{"compound": "Al10 Ba7", "space_group": "R-3m, rhombohedral", "system": "Ge(Al) (site 2 of 3), 1 in 20", "method": "r2SCAN+SOC", "density of states within about 0.4 eV of the Fermi energy [states/eV per atom]": 0.449}